Simulation summary

At the r2SCAN level, defect chalcopyrite HgIn2Te4 (space group I-4) shows an electronic permittivity by r2SCAN of 9.56. When HgIn2Te4 (defect stannite, I-42m) is measured, the electronic permittivity is 8.53 (single crystal, along c, 300 K, infrared reflectivity). According to r2SCAN, rhombohedral BaZrB2O6 (space group R-3m, no. 166) has an electronic permittivity by r2SCAN of 3.27. According to r2SCAN, monoclinic PdSe6Cl2 (space group P21/c, no. 14) has an electronic permittivity by r2SCAN of 7.07. According to r2SCAN, hexagonal KSc(C2O4)2·2H2O (space group P6222, no. 180) has an electronic permittivity by r2SCAN of 2.35. According to r2SCAN, tetragonal AuNaF4 (space group P42/m, no. 84) has an electronic permittivity by r2SCAN of 2.07. According to r2SCAN, trigonal Cu3TlS2 (space group P-3m1, no. 164) has an electronic permittivity by r2SCAN of 6.67. At the r2SCAN level, β-LiAsSe2 shows an electronic permittivity by r2SCAN of 9.45. According to r2SCAN, Cs2GeP2 (space group Ibam) has an electronic permittivity by r2SCAN of 5.30. According to r2SCAN, LiLa3SnS7 (space group P63) has an electronic permittivity by r2SCAN of 6.44. At the r2SCAN level, defect chalcopyrite CdIn2Te4 (space group I-4) shows an electronic permittivity by r2SCAN of 8.46. At the r2SCAN level, monoclinic AlFr3Cl6 (space group P21/m, no. 11) shows an electronic permittivity by r2SCAN of 2.65. According to r2SCAN, thiogallate-type Al2CdSe4 has an electronic permittivity by r2SCAN of 5.61.